Relaxed structures from a DFT study of interstitial O near the interface of amorphous HfO2 on amorphous Al2O3

They can include metastable forms and reference structures, such as a clean host or a free molecule. Learned potentials proposed many of the starting structures, and made any amorphous part.

A periodic cell (Al52Hf40O159), relaxed in r2SCAN:
251
Lattice="11 0 0 0 11 0 0 0 23.3476" pbc="T T T"
Al 7.796 5.744 0.002
Al 3.323 7.169 0.058
O 0.765 4.524 0.154
Hf 0.062 6.57 0.242
Hf 1.193 9.524 0.365
O 2.424 0.186 0.528
Hf 4.712 2.287 0.456
O 9.679 3.106 0.528
O 3.767 5.461 0.556
O 7.114 7.26 0.635
Hf 8.182 1.853 0.799
Hf 4.534 9.995 1.002
O 10.057 8.239 1.133
Hf 8.079 8.953 1.084
O 1.696 7.62 1.263
O 4.43 7.823 1.363
O 8.598 10.983 1.421
O 7.514 4.988 1.606
O 0.995 1.957 1.674
Hf 5.413 5.815 1.842
O 6.327 9.813 1.823
O 4.436 1.11 2.007
O 5.094 3.745 1.952
O 10.25 5.686 2.033
Hf 0.099 3.784 2.15
O 0.85 9.912 2.349
O 7.08 1.766 2.588
Hf 2.361 0.727 2.739
O 3.414 9.917 2.662
O 1.684 4.408 3.053
Hf 10.743 8.275 3.102
O 8.504 9.055 3.148
Hf 2.968 7.978 3.15
Hf 8.486 5.291 3.367
O 3.991 6.274 3.374
Hf 7.398 10.9 3.374
O 9.576 3.499 3.522
O 6.637 6.499 3.47
Hf 5.326 2.612 3.673
O 1.258 7.142 3.844
O 3.491 1.834 4.101
O 9.518 6.995 4.165
O 7.107 3.959 4.308
O 9.027 0.525 4.416
O 1.309 0.827 4.428
O 4.537 4.228 4.572
Hf 2.642 5.107 4.608
Hf 7.582 7.983 4.731
O 6.407 9.745 4.725
Hf 8.448 2.469 5.01
O 3.337 8.475 5.02
O 10.861 9.105 4.957
O 6.521 1.526 5.097
Hf 10.809 0.065 5.439
Hf 5.836 5.588 5.437
O 1.938 3.509 5.602
O 7.902 6.009 5.552
O 5.887 7.571 5.887
O 4.248 0.218 6.042
Hf 10.813 7.181 6.042
Hf 2.68 1.566 6.064
O 10.354 2.007 6.081
O 10.303 5.121 6.102
Hf 4.741 9.268 6.108
O 1.569 6.05 6.201
O 8.604 8.655 6.247
O 4.035 5.699 6.636
O 4.366 2.731 6.73
O 8.307 3.215 6.833
O 1.472 10.967 6.793
Hf 5.7 1.258 7.244
Hf 0.85 4.174 7.176
O 6.463 4.93 7.246
Hf 8.578 5.167 7.311
O 7.812 0.881 7.407
O 1.121 8.198 7.373
O 9.982 10.633 7.4
Hf 7.994 9.898 7.596
O 5.968 10.174 7.714
O 1.684 2.398 7.832
Hf 2.724 6.956 7.816
O 9.787 6.974 7.781
Hf 9.558 1.803 7.993
O 3.855 8.69 7.968
Hf 4.789 4.21 8.058
Hf 0.718 9.954 8.351
O 10.176 3.842 8.461
O 2.068 5.107 8.5
O 3.916 0.832 8.555
O 6.033 2.631 8.808
O 8.295 5.638 9.292
O 0.084 0.851 9.351
O 4.561 5.8 9.434
O 8.475 9.328 9.398
O 3.73 3.266 9.55
Hf 4.347 10.152 9.54
Hf 2.23 1.702 9.68
O 2.14 10.403 9.747
Hf 9.426 7.327 9.804
O 8.88 2.045 9.857
O 0.113 8.589 9.9
O 2.533 7.133 9.982
O 5.824 8.644 10.046
O 5.906 0.192 10.436
Hf 9.126 4.051 10.376
Hf 2.887 4.927 10.476
O 1.464 3.569 10.558
Hf 5.438 2.339 10.821
Hf 4.545 7.364 10.799
O 10.304 5.872 10.935
O 7.205 3.739 10.981
Hf 7.276 9.755 11.061
Hf 10.165 0.969 11.235
O 3.646 1.329 11.228
O 3.599 9.104 11.293
O 8.3 7.853 11.414
Hf 1.469 9.007 11.379
O 1.174 1.409 11.715
O 8.275 0.344 11.789
O 10.17 2.97 11.833
O 4.519 3.985 11.758
O 7.878 4.64 11.959
O 10.907 10.139 12.056
Al 0.893 3.232 12.177
O 3.352 6.112 12.22
O 5.877 6.646 12.203
Al 10.617 6.167 12.638
Al 2.693 1.196 12.744
O 6.335 1.98 12.702
O 0.925 7.46 12.747
Al 5.04 5.224 12.876
Al 7.412 7.316 12.88
O 6.879 9.132 12.977
O 0.724 4.838 13.053
Al 8.005 1.357 13.291
O 2.042 10.414 13.251
O 2.189 2.896 13.407
O 8.94 6.19 13.446
O 9.849 0.903 13.565
Al 2.385 6.753 13.592
O 4.134 0.638 13.728
Al 0.262 10.725 13.837
Al 8.099 4.546 13.936
O 6.346 4.487 13.973
O 3.375 8.16 14.098
Al 5.552 1.515 14.198
O 8.577 2.865 14.179
Al 3.497 10.004 14.306
O 4.392 5.715 14.535
O 6.985 0.464 14.569
Al 1.508 4.094 14.671
O 6.687 7.297 14.717
Al 6.781 9.688 14.652
O 0.812 1.19 14.947
Al 10.172 2.165 14.878
Al 4.812 7.497 15.012
O 1.917 5.864 15.083
O 10.71 9.658 15.158
O 10.805 3.835 15.307
O 5.11 9.455 15.262
Al 5.32 4.45 15.377
O 5.163 2.652 15.569
O 8.139 9.159 15.66
O 8.326 5.192 15.788
O 3.037 10.797 15.843
Al 8.124 7.285 15.883
O 2.372 3.218 16.012
Al 2.16 1.35 16.054
O 9.92 7.075 16.141
O 9.539 1.237 16.251
Al 9.237 10.423 16.345
Al 10.191 5.19 16.399
Al 10.992 8.47 16.457
O 4.228 7.251 16.67
Al 2.251 6.268 16.828
O 5.809 4.884 17.011
O 1.563 7.936 17.142
Al 4.271 10.264 17.064
Al 5.491 2.281 17.325
O 0.671 5.521 17.347
O 7.206 2.845 17.447
Al 7.613 4.69 17.386
O 7.308 7.107 17.487
O 5.331 0.599 17.591
Al 8.504 1.67 17.577
O 10.31 9.713 17.599
O 7.984 10.998 17.627
O 2.499 1.549 17.763
Al 2.501 3.384 17.805
Al 5.555 7.538 17.8
O 9.523 4.389 17.915
O 3.151 5.154 17.929
O 5.451 9.243 17.989
O 2.9 10.062 18.25
O 4.376 3.136 18.492
Al 4.85 4.949 18.55
Al 6.724 10.314 18.631
Al 2.05 8.646 18.701
O 1.111 3.54 18.94
Al 0.119 5.063 19.025
O 9.158 2.05 19.143
O 7.597 5.144 19.131
O 5.261 6.571 19.21
Al 10.642 10.38 19.214
Al 2.643 0.51 19.285
Al 7.972 7.007 19.278
O 0.809 0.64 19.536
O 9.698 6.896 19.492
O 7.568 8.899 19.453
Al 8.788 3.839 19.601
O 0.617 8.992 19.67
O 1.083 6.258 19.986
O 3.009 7.932 19.972
O 6.675 0.43 20.112
Al 0.931 2.31 20.198
O 2.686 1.997 20.322
O 5.31 4.444 20.33
O 9.419 10.765 20.393
Al 8.248 1.266 20.522
Al 3.923 3.203 20.451
O 10.239 4.233 20.549
Al 10.963 7.565 20.465
O 3.747 10.659 20.568
O 7.783 3.023 20.827
Al 2.659 6.328 20.811
Al 5.72 6.118 21.013
O 7.245 7.034 21.003
O 2.939 4.548 21.146
Al 7.227 8.781 21.176
Al 3.951 8.898 21.165
Al 5.266 0.312 21.277
O 5.037 2.246 21.452
O 5.632 9.388 21.55
Al 6.366 3.502 21.653
O 4.309 6.982 21.738
O 0.463 2.43 21.921
Al 9.539 10.641 22.144
O 0.065 8.098 22.167
O 8.502 1.048 22.295
Al 10.378 3.888 22.364
O 6.414 5.119 22.423
O 8.369 9.328 22.425
O 1.946 6.383 22.473
O 9.454 5.556 22.728
O 3.111 8.966 22.822
Al 2.516 4.578 22.933
O 0.088 10.963 22.877
O 5.198 0.393 23.054
O 2.841 2.815 23.247
Al 1.354 1.571 23.28
O 6.631 2.739 23.294

A periodic cell (Al52Hf40O159, net moment 2 μB), relaxed in r2SCAN:
251
Lattice="11 0 0 0 11 0 0 0 23.3476" pbc="T T T"
Al 3.309 7.169 0.01
O 0.757 4.524 0.147
Hf 0.049 6.56 0.247
Hf 1.192 9.504 0.326
Hf 4.696 2.312 0.438
O 2.422 0.17 0.535
O 9.676 3.086 0.504
O 3.759 5.459 0.519
O 7.112 7.261 0.644
Hf 8.17 1.852 0.808
Hf 4.504 10 0.968
Hf 8.056 8.955 1.075
O 1.747 7.612 1.162
O 10.037 8.227 1.151
O 4.417 7.834 1.325
O 8.592 10.989 1.473
O 7.477 4.975 1.589
O 0.986 1.938 1.678
Hf 5.356 5.828 1.837
O 6.306 9.839 1.794
O 4.398 1.162 2.013
O 5.061 3.765 1.955
O 10.179 5.636 2.014
Hf 0.059 3.767 2.14
O 0.871 9.868 2.342
O 7.054 1.768 2.616
O 3.433 9.932 2.665
Hf 2.335 0.719 2.758
O 1.641 4.408 3.022
Hf 2.882 7.992 3.07
Hf 10.645 8.361 3.143
O 8.424 9.039 3.166
Hf 8.43 5.263 3.33
O 3.894 6.275 3.316
Hf 7.362 10.893 3.371
O 9.529 3.473 3.525
O 6.58 6.452 3.496
Hf 5.267 2.615 3.649
O 1.151 7.194 3.682
O 3.452 1.83 4.134
O 9.402 6.968 4.174
O 7.067 3.967 4.34
O 1.243 0.832 4.449
O 8.949 0.556 4.487
O 4.488 4.212 4.593
Hf 2.588 5.131 4.584
Hf 7.44 7.934 4.728
O 6.324 9.736 4.713
Hf 8.36 2.505 5.042
O 3.179 8.475 4.983
O 10.739 9.161 4.982
O 6.434 1.541 5.136
Hf 10.74 0.106 5.487
O 1.863 3.496 5.551
Hf 5.712 5.54 5.594
O 7.738 6.041 5.74
O 5.73 7.564 5.852
O 4.158 0.236 6.041
O 1.297 6.037 6.016
Hf 4.611 9.261 6.024
Hf 2.622 1.624 6.105
O 10.021 5.071 6.114
Hf 10.481 7.169 6.077
O 10.269 2.087 6.189
O 8.541 8.604 6.232
O 3.798 5.811 6.456
O 1.4 0.006 6.846
O 8.061 3.156 6.905
O 4.302 2.796 6.961
Hf 0.592 4.1 6.997
Hf 5.607 1.22 7.181
O 0.873 8.191 7.291
O 9.883 10.611 7.417
O 7.692 0.803 7.519
O 6.249 5.023 7.501
Hf 8.395 5.097 7.482
Hf 2.531 6.925 7.576
Hf 7.904 9.816 7.615
O 5.852 10.086 7.694
O 1.585 2.436 7.827
O 3.659 8.671 7.845
O 9.558 6.914 7.857
Hf 9.387 1.788 8.078
Hf 0.647 9.91 8.342
O 10.014 3.797 8.419
O 1.466 5.319 8.381
O 3.804 0.738 8.587
Hf 4.826 4.085 8.579
O 5.896 2.356 8.895
O 3.921 6.008 9.244
O 10.995 0.792 9.359
O 8.415 9.236 9.403
Hf 4.285 9.918 9.428
O 8.337 5.481 9.535
Hf 2.15 1.606 9.597
O 3.177 3.496 9.748
O 2.098 10.306 9.758
Hf 9.368 7.279 9.88
O 1.901 7.368 9.873
O 0.002 8.596 9.949
O 8.848 2.129 9.999
O 5.825 8.435 10.004
Hf 2.078 5.181 10.285
O 0.74 3.71 10.528
O 5.687 4.193 10.529
O 5.836 10.988 10.452
Hf 9.472 4.019 10.554
Hf 5.434 2.004 10.843
Hf 4.696 7.017 10.853
O 10.51 5.988 10.997
O 3.607 1.302 11.137
O 3.614 8.759 11.123
Hf 7.232 9.627 11.098
Hf 10.19 0.832 11.28
Hf 1.511 8.914 11.414
O 8.335 7.836 11.507
O 1.236 1.415 11.607
O 8.327 0.173 11.819
O 3.168 6.005 11.904
O 10.124 2.685 12.128
O 8.139 4.378 12.052
O 6.132 6.393 12.111
O 10.975 10.1 12.113
Al 0.842 3.14 12.221
Al 6.333 4.561 12.18
O 6.715 1.965 12.445
Al 2.74 1.182 12.698
O 5.016 3.134 12.729
Al 10.753 6.248 12.758
O 1.106 7.439 12.825
Al 7.474 7.268 12.994
O 6.788 9.066 13.004
O 0.68 4.761 13.059
O 2.143 10.416 13.202
O 2.232 2.879 13.335
Al 8.193 1.311 13.361
O 9.1 6.283 13.544
O 4.282 0.619 13.553
Al 2.768 6.608 13.589
O 9.858 0.716 13.727
O 3.579 8.196 13.949
Al 0.355 10.662 13.89
Al 5.567 1.745 13.974
Al 8.399 4.531 13.992
O 6.652 4.601 13.988
Al 3.638 10.028 14.241
O 8.672 2.798 14.323
O 4.381 5.837 14.42
O 6.948 0.563 14.463
Al 6.815 9.8 14.635
Al 1.55 4.098 14.654
O 6.774 7.265 14.746
O 0.906 1.192 14.889
Al 10.262 2.117 14.942
O 1.97 5.852 15.04
Al 4.923 7.508 14.978
Al 5.36 4.567 15.145
O 10.847 9.627 15.221
O 10.87 3.818 15.334
O 5.189 9.49 15.295
O 5.222 2.749 15.447
O 8.211 9.223 15.578
O 3.148 10.866 15.749
O 8.478 5.193 15.824
Al 8.208 7.333 15.892
Al 2.24 1.373 16.018
O 2.438 3.218 15.965
O 9.98 7.097 16.211
O 9.703 1.213 16.355
Al 10.272 5.197 16.439
Al 9.327 10.417 16.363
Al 0.07 8.452 16.514
O 4.276 7.296 16.631
Al 2.343 6.281 16.783
O 5.856 4.912 16.876
Al 4.345 10.306 17.005
O 1.643 7.93 17.148
Al 5.548 2.334 17.183
Al 7.628 4.675 17.314
O 0.776 5.517 17.326
O 7.274 2.856 17.371
O 5.388 0.655 17.518
O 7.346 7.195 17.467
O 8.02 0 17.596
Al 8.551 1.669 17.574
O 10.347 9.687 17.64
O 2.546 1.565 17.727
Al 2.578 3.403 17.762
Al 5.588 7.593 17.776
O 3.222 5.17 17.894
O 9.662 4.399 17.969
O 5.471 9.293 18.004
O 2.938 10.089 18.176
O 4.448 3.154 18.415
Al 4.932 4.966 18.456
Al 6.756 10.353 18.622
Al 2.116 8.671 18.684
O 1.213 3.538 18.936
Al 0.21 5.027 18.997
O 7.641 5.157 19.047
O 9.154 2.076 19.148
Al 2.698 0.522 19.236
O 5.316 6.581 19.16
Al 7.986 7.046 19.248
Al 10.696 10.388 19.235
O 0.864 0.655 19.52
O 9.693 6.995 19.523
O 7.576 8.943 19.462
Al 8.845 3.878 19.587
O 0.699 9.017 19.692
O 1.109 6.276 19.945
O 3.071 7.93 19.932
O 6.7 0.47 20.104
Al 1.011 2.314 20.195
O 2.764 1.995 20.292
O 5.37 4.451 20.274
Al 3.988 3.221 20.387
O 9.461 10.801 20.398
Al 8.271 1.302 20.532
O 10.304 4.252 20.545
Al 0.002 7.584 20.459
O 3.794 10.656 20.519
Al 2.688 6.324 20.764
O 7.863 3.08 20.872
Al 5.732 6.121 20.974
O 7.251 7.039 20.979
O 2.987 4.545 21.11
Al 3.988 8.904 21.135
Al 7.24 8.784 21.173
Al 5.285 0.334 21.263
O 5.075 2.271 21.435
Al 6.399 3.518 21.646
O 5.656 9.408 21.575
O 4.326 6.985 21.712
O 0.488 2.421 21.907
Al 9.542 10.647 22.141
O 0.084 8.111 22.179
O 8.475 1.031 22.313
Al 10.384 3.883 22.343
O 6.405 5.133 22.407
O 1.94 6.36 22.415
O 8.383 9.328 22.429
O 9.445 5.557 22.721
O 3.113 8.981 22.77
Al 2.507 4.577 22.888
O 0.08 10.972 22.895
O 5.163 0.421 23.044
O 2.826 2.815 23.231
Al 1.351 1.561 23.283
O 6.628 2.754 23.305
Al 7.783 5.746 23.339

A periodic cell (Al52Hf40O159), relaxed in r2SCAN:
251
Lattice="11 0 0 0 11 0 0 0 23.3476" pbc="T T T"
Al 7.797 5.742 0.002
Al 3.325 7.168 0.058
O 0.766 4.522 0.154
Hf 0.063 6.569 0.241
Hf 1.194 9.523 0.366
O 2.426 0.184 0.528
Hf 4.713 2.286 0.456
O 9.681 3.104 0.528
O 3.769 5.459 0.557
O 7.115 7.259 0.636
Hf 8.184 1.851 0.799
Hf 4.536 9.993 1.002
O 10.058 8.238 1.133
Hf 8.08 8.951 1.085
O 1.696 7.619 1.264
O 4.431 7.821 1.364
O 8.599 10.981 1.421
O 7.516 4.986 1.607
O 0.996 1.955 1.674
Hf 5.415 5.814 1.842
O 6.329 9.812 1.825
O 4.438 1.109 2.007
O 5.096 3.743 1.952
O 10.252 5.685 2.033
Hf 0.101 3.783 2.15
O 0.851 9.911 2.35
O 7.082 1.764 2.588
Hf 2.362 0.726 2.739
O 3.415 9.916 2.662
O 1.687 4.406 3.053
Hf 10.747 8.27 3.101
O 8.505 9.053 3.149
Hf 2.971 7.977 3.151
Hf 8.488 5.289 3.367
O 3.994 6.272 3.374
Hf 7.399 10.899 3.376
O 9.579 3.497 3.522
O 6.639 6.497 3.471
Hf 5.327 2.61 3.673
O 1.262 7.138 3.845
O 3.493 1.833 4.101
O 9.52 6.993 4.165
O 7.109 3.957 4.308
O 9.029 0.523 4.416
O 1.311 0.825 4.429
O 4.539 4.226 4.572
Hf 2.643 5.106 4.608
Hf 7.584 7.981 4.732
O 6.41 9.743 4.728
Hf 8.45 2.467 5.009
O 3.34 8.473 5.02
O 10.864 9.102 4.957
O 6.524 1.522 5.095
Hf 10.811 0.062 5.439
Hf 5.838 5.586 5.437
O 1.94 3.507 5.602
O 7.904 6.007 5.552
O 5.89 7.569 5.888
O 4.251 0.216 6.042
Hf 10.813 7.179 6.044
Hf 2.682 1.564 6.064
O 10.356 2.004 6.082
O 10.305 5.118 6.102
Hf 4.743 9.265 6.11
O 1.57 6.048 6.202
O 8.609 8.652 6.247
O 4.038 5.698 6.636
O 4.369 2.729 6.73
O 8.309 3.212 6.832
O 1.474 10.964 6.793
Hf 5.702 1.255 7.245
Hf 0.852 4.171 7.176
O 6.465 4.928 7.246
Hf 8.58 5.164 7.312
O 7.814 0.878 7.407
O 1.123 8.196 7.374
O 9.984 10.63 7.4
Hf 7.996 9.895 7.596
O 5.97 10.171 7.714
O 1.687 2.395 7.832
Hf 2.726 6.954 7.816
O 9.789 6.971 7.782
Hf 9.56 1.8 7.993
O 3.857 8.688 7.968
Hf 4.79 4.207 8.058
Hf 0.72 9.952 8.352
O 10.178 3.839 8.461
O 2.072 5.103 8.499
O 3.919 0.829 8.555
O 6.036 2.629 8.809
O 8.297 5.635 9.292
O 0.085 0.849 9.351
O 4.565 5.797 9.436
O 8.476 9.325 9.398
Hf 4.349 10.15 9.54
O 3.733 3.263 9.55
Hf 2.232 1.699 9.681
O 2.142 10.402 9.747
Hf 9.428 7.325 9.804
O 8.882 2.043 9.857
O 0.115 8.587 9.9
O 2.535 7.129 9.981
O 5.825 8.642 10.046
O 5.908 0.19 10.436
Hf 9.127 4.048 10.377
Hf 2.89 4.924 10.477
O 1.467 3.567 10.558
Hf 5.441 2.337 10.821
Hf 4.547 7.361 10.799
O 10.306 5.869 10.935
O 7.206 3.737 10.981
Hf 7.278 9.753 11.061
Hf 10.167 0.967 11.236
O 3.648 1.326 11.228
O 3.6 9.101 11.293
O 8.302 7.851 11.414
Hf 1.47 9.005 11.38
O 1.177 1.407 11.715
O 8.278 0.342 11.789
O 10.172 2.968 11.833
O 4.52 3.983 11.759
O 7.88 4.637 11.959
O 10.909 10.137 12.057
Al 0.895 3.229 12.177
O 3.354 6.11 12.22
O 5.879 6.644 12.203
Al 10.619 6.164 12.639
Al 2.695 1.193 12.744
O 6.338 1.977 12.703
O 0.927 7.457 12.746
Al 5.042 5.222 12.877
Al 7.413 7.315 12.881
O 6.881 9.13 12.977
O 0.727 4.835 13.054
Al 8.007 1.355 13.292
O 2.044 10.412 13.252
O 2.191 2.893 13.408
O 8.941 6.187 13.446
O 9.851 0.902 13.565
Al 2.387 6.751 13.592
O 4.136 0.635 13.728
Al 0.263 10.723 13.838
Al 8.101 4.544 13.936
O 6.348 4.485 13.973
O 3.377 8.158 14.098
Al 5.555 1.512 14.199
O 8.579 2.863 14.18
Al 3.499 10.002 14.307
O 4.394 5.713 14.535
O 6.987 0.461 14.569
Al 1.51 4.091 14.672
O 6.689 7.296 14.717
Al 6.783 9.685 14.652
O 0.813 1.188 14.949
Al 10.174 2.163 14.879
Al 4.814 7.495 15.012
O 1.919 5.862 15.083
O 10.711 9.655 15.158
O 10.806 3.833 15.307
O 5.112 9.453 15.262
Al 5.322 4.448 15.378
O 5.165 2.649 15.569
O 8.14 9.157 15.661
O 8.328 5.191 15.788
O 3.039 10.796 15.843
Al 8.126 7.282 15.884
O 2.374 3.216 16.013
Al 2.162 1.348 16.055
O 9.922 7.073 16.141
O 9.54 1.235 16.252
Al 9.238 10.421 16.346
Al 10.193 5.189 16.399
Al 10.993 8.468 16.457
O 4.229 7.248 16.67
Al 2.253 6.266 16.828
O 5.811 4.882 17.011
O 1.565 7.934 17.143
Al 4.273 10.263 17.064
Al 5.493 2.28 17.325
O 0.673 5.519 17.347
O 7.208 2.844 17.449
Al 7.614 4.689 17.387
O 7.309 7.105 17.487
O 5.333 0.597 17.593
Al 8.506 1.668 17.578
O 10.312 9.712 17.599
O 7.985 10.996 17.628
O 2.501 1.547 17.763
Al 2.504 3.382 17.806
Al 5.556 7.536 17.8
O 9.525 4.388 17.916
O 3.152 5.152 17.93
O 5.452 9.241 17.989
O 2.901 10.059 18.25
O 4.377 3.134 18.493
Al 4.851 4.948 18.55
Al 6.724 10.313 18.631
Al 2.051 8.644 18.701
O 1.114 3.537 18.941
Al 0.123 5.059 19.025
O 9.16 2.049 19.144
O 7.598 5.143 19.133
O 5.262 6.57 19.21
Al 10.643 10.378 19.215
Al 2.645 0.508 19.285
Al 7.971 7.006 19.279
O 0.811 0.637 19.537
O 9.696 6.899 19.494
O 7.566 8.898 19.454
Al 8.79 3.838 19.602
O 0.619 8.99 19.67
O 1.083 6.255 19.987
O 3.009 7.93 19.973
O 6.676 0.428 20.113
Al 0.934 2.307 20.199
O 2.688 1.994 20.323
O 5.311 4.443 20.33
O 9.42 10.762 20.393
Al 8.249 1.264 20.523
Al 3.924 3.201 20.452
O 10.241 4.232 20.549
Al 10.964 7.564 20.466
O 3.749 10.657 20.569
O 7.784 3.021 20.827
Al 2.659 6.326 20.811
Al 5.721 6.116 21.014
O 7.245 7.032 21.004
O 2.939 4.547 21.147
Al 7.228 8.78 21.178
Al 3.952 8.896 21.166
Al 5.267 0.311 21.278
O 5.039 2.244 21.453
O 5.633 9.387 21.552
Al 6.367 3.5 21.654
O 4.31 6.98 21.739
O 0.464 2.428 21.922
Al 9.54 10.638 22.144
O 0.066 8.097 22.167
O 8.505 1.046 22.295
Al 10.38 3.886 22.364
O 6.415 5.117 22.424
O 8.37 9.327 22.426
O 1.947 6.382 22.474
O 9.456 5.554 22.728
O 3.111 8.964 22.823
Al 2.518 4.577 22.934
O 0.09 10.961 22.877
O 5.199 0.392 23.055
O 2.842 2.814 23.248
Al 1.355 1.569 23.28
O 6.633 2.737 23.294
